CsNaLiSb (P2_1/m) was studied in HSE06, where its calculated bandgap energy equals 1.36 eV.